We ran RPBE at r2SCAN's lattice on a nearest-neighbor C_O–F_O pair in alpha-Al2O3 [R-3c] (charge -3, C1 symmetry, local vibrational mode: the 2nd highest of 2) (remark: its lab check passed, but had no case like this; may lie within the host's longitudinal optical band) and found that its ω_harm (80-site cell, 1 k-point) is 902 cm^-1. When a Zn atom (bonded to 4 O; 3.73 Å from the defect) at interstitial H (charge -1; as H on metal; nearest metals Zn at 1.6 Å, Zn at 1.7 Å, In at 3.0 Å, Zn at 3.0 Å and In at 3.1 Å) in non-crystalline In-Zn oxide of metal composition In:Zn = 1:3 is calculated with r2SCAN (remark: not checked against measurements; a learned potential made the glass; the structure isn't a minimum in HSE06; usually not the lowest form at this charge; without the cell's charged background, about 0.2 eV higher per unit of positive charge; with the core hole its sign may differ), the initial-state Zn 1s binding energy relative to the average for zinc in the defect-free film is 0.07 eV and the Zn 1s binding energy shift without final-state effects, relative to the same atom in the absence of the defect is -0.11 eV.